Calculated properties

| Crystal | Space group | Method | α²F-weighted log-average phonon energy from r2SCAN [meV] | London magnetic penetration depth of the defect-free crystal from r2SCAN [nm] | Intrinsic coherence length ξ0 from r²SCAN [nm] | Relative width of the superconducting gap distribution on the Fermi surface (r2SCAN functional) [%] | r2SCAN product λ⟨ω²⟩ of EPC constant and mean square phonon frequency [meV²] |
|---|---|---|---|---|---|---|---|
| SmCd3 | Pm-3m | r2SCAN | 6.3 | 49 | 96 | 21 | 61 |